First-principles data

* GeSi<sub>7</sub> [P6<sub>3</sub>mc]: the study of doping limits (r2SCAN, against HSE06's band edges) p-type doping limit above the VBM -1.49 eV, CBM energy minus n-type Fermi-level pinning energy -1.21 eV
* pyrochlore In<sub>2</sub>Ge<sub>2</sub>O<sub>7</sub>: the study of doping limits (r2SCAN, against HSE06's band edges) p-type doping limit above the VBM 1.53 eV, CBM energy minus n-type Fermi-level pinning energy -0.90 eV
* W<sub>3</sub>Zn<sub>3</sub>O<sub>8</sub> [R-3m]: the study of doping limits (r2SCAN, against HSE06's band edges) p-type doping limit above the VBM 0.59 eV, CBM energy minus n-type Fermi-level pinning energy 0.97 eV
* CdLaAsO [R-3m]: the study of doping limits (r2SCAN, against HSE06's band edges) p-type doping limit above the VBM -0.70 eV
* Rh<sub>2</sub>HgSe<sub>4</sub> [Fd-3m]: the study of doping limits (r2SCAN+rVV10, against HSE06's band edges) p-type doping limit above the VBM -0.09 eV, CBM energy minus n-type Fermi-level pinning energy -0.10 eV
* LaZnSbO [R-3m]: the study of doping limits (r2SCAN, against HSE06's band edges) p-type doping limit above the VBM -1.00 eV
* β-ZnP2 [P21/c]: the study of doping limits (r2SCAN, against HSE06's band edges) p-type doping limit above the VBM -0.89 eV, CBM energy minus n-type Fermi-level pinning energy -0.46 eV
* InCdLiI<sub>4</sub> [Pnma]: the study of doping limits (r2SCAN+rVV10, against HSE06's band edges) p-type doping limit above the VBM 0.83 eV, CBM energy minus n-type Fermi-level pinning energy 1.16 eV, lesser of the p-type doping limit above E<sub>V</sub> and the n-type doping limit below E<sub>C</sub> 0.83 eV